Computed values

crystal  system  functional  remark  result
COOH adsorbed on Ir(211) precovered with 1.6 (EtCp) per nm²  1.82 nm² cell  rev-vdW-DF2  -  shortest bond from adsorbate O to surface Ir 2.15 Å; shortest bond from adsorbate C to surface Ir 1.97 Å; longest O-C bond length within the adsorbate 1.35 Å; O-H bond length within the adsorbate 0.98 Å
MoO2Cl2 on the bare IrO2(110) surface  associative (non-dissociative) adsorption at 0.83 nm⁻²  r2SCAN+rVV10  the thin slab distorts; at best metastable, as a reacted form is lower in r2SCAN+rVV10  shortest bond from adsorbate O to surface Ir 1.99 Å; largest change in Mo-O bond length on adsorption 0.064 Å; largest change in Mo-Cl bond length on adsorption -0.026 Å